First-principles data

AgP$_2$BiS$_6$ [P-1], As on the S site (site 2 of 6), 1 out of 24
functional: LDA
remark: doubtful: it includes the strain energy of another functional's geometry
ΔE$_{sub}$: 1.65 eV

lithium chloride (LiCl) [F-43m], Zn on the Li site, 1 out of 27
functional: MACE-MPA-0 (machine-learned potential)
ΔE$_{sub}$: 2.29 eV

MgCd$_2$HgTe$_4$ [Pm], S on the Te site (next to 1 Cd, 2 Hg and 1 Mg), 1 out of 16
functional: AM05
remark: doubtful: it includes the strain energy of another functional's geometry
ΔE$_{sub}$: -0.34 eV

Sr$_2$Ni$_4$SnAs$_3$ [P-4m2], Ga on the Sn site, 1 out of 4
functional: r2SCAN
ΔE$_{sub}$: -0.46 eV

Pt$_2$PdAl [Fmmm], Ge on the Al site, 1 out of 8
functional: r2SCAN+SOC
remark: doubtful: it includes the strain energy of another functional's geometry
ΔE$_{sub}$: 1.36 eV

CoPt$_7$ [Fm-3m], Ir on the Co site, 1 out of 4
functional: HSE06
remark: doubtful: it includes the strain energy of another functional's geometry
ΔE$_{sub}$: 2.25 eV

L12 Pt$_3$In, Ti on the In site, 1 out of 8
functional: r2SCAN+SOC
remark: doubtful
ΔE$_{sub}$: -2.39 eV

BaMnCO$_3$F$_2$ [P6$_3$/m], N on the O site, 1 out of 18
functional: HSE06
ΔE$_{sub}$: 3.85 eV